DFT results

[B2GP-PLYP-D3(BJ)//ωB97X-D3(BJ)] gas-phase dissociative electron attachment e⁻ + SnH3(NHMe) → SnH3⁻ + NHMe (remark: not checked against measurements): E_th (thermochemical, 0 K) = 1.00 eV
[CCSD(T)//ωB97X-D3(BJ)] gas-phase dissociative ionization e⁻ + Hacnac → CH3NHC(CH3)CHCO + CH3⁺ + 2 e⁻, parent molecule: 4-methylamino-3-penten-2-one: E_th (thermochemical, 0 K) = 13.46 eV